DFT results

- CsKPb2Br6 in No. 38: LAK (remark: doubtful: it includes the strain energy of another functional's geometry) ΔE_mix vs. Amm2 CsPbBr3 and Amm2 KPbBr3 3.899 meV/atom